At the optB88-vdW level, tetragonal LaAgMoWO<sub>8</sub> [I-4] (remark: doubtful: it includes the strain energy of another functional's geometry) shows a mixing enthalpy with respect to I-4 LaAgMo<sub>2</sub>O<sub>8</sub> and I-4 LaAgW<sub>2</sub>O<sub>8</sub> of -1.088 meV atom⁻¹.